DFT results

Sr5Ga5Sn (space group P-6m2)
functional: r2SCAN meta-GGA
shortest Ga–Ga bond length: 2.65 Å
distance between the nearest strontium and gallium atoms: 3.28 Å
distance between the nearest strontium and tin atoms: 3.33 Å

Zn2InCr3S8 (space group R-3m)
functional: HSE06 hybrid DFT
calculated energy gap: 2.49 eV